Simulation summary

Compound	Space group	Case	Method	Density of states within about 0.4 eV of the Fermi level [states/eV per atom]
tetragonal Ga5 Ru1 Sc1	P4/mmm	point defect Hf_Sc, 1 of 4 replaced	r²SCAN+SOC	0.339